Calculated properties

r2SCAN meta-GGA run on alpha-trisilicon tetranitride (P31c, trigonal), oxygen atom occupying a nitrogen lattice site (O_N) (site 3 of 4), 1 in 16 (remark: doubtful: it includes the strain energy of another functional's geometry) finished: substitution energy E_sub = 1.16 eV
r2SCAN meta-GGA run on 3R-MoSSe, 2D sheet, 3 layers (remark: doubtful) finished: conduction band minimum below the vacuum level = 5.59 eV
DFT (PBEsol) run on ordered SrZr0.5Ti0.5O3 (Fm-3m, cubic) finished: theoretical density = 5.275 g/cm3, mean distance to the closest neighbouring atom = 2.137 Å, lattice parameter along the a axis = 8.024 Å, average distance from Sr to its 12 nearest neighbors = 2.838 Å
DFT (PBEsol) run on ZnN2O6 (Pa-3, cubic), gold atom occupying a zinc lattice site (Au_Zn), 1 in 4 finished: calculated largest eigenvalue gap in the neighborhood of the Fermi level = 1.500 eV, calculated HOMO-LUMO gap = 0.567 eV
DFT (PBE) run on WMoSe4 (P-6m2), neutral Mo vacancy, 24-atom cell, from the pure elements (remark: doubtful: it includes the strain energy of another functional's geometry) finished: defect formation energy = 4.94 eV
DFT (PBEsol) run on MnP-type palladium monosilicide (Pnma, orthorhombic), (010)-oriented surface, 5.2 Å film finished: mean distance to the closest neighbouring atom = 2.389 Å, slab thickness between the outermost nuclei = 3.169 Å, minimum distance between any two atoms = 2.383 Å
DFT (PBEsol) run on ordered Hf0.25Ti0.75O2 (C2/m, monoclinic) finished: lattice parameter along the a axis = 9.270 Å, lattice constant b = 6.028 Å, c = 4.654 Å
r2SCAN meta-GGA run on ordered Sn0.1Si0.9 (Cm, monoclinic), neutral tin antisite on the silicon site (Sn_Si) (site 9 of 9), 30-atom cell, Si-rich finished: defect formation energy = -0.31 eV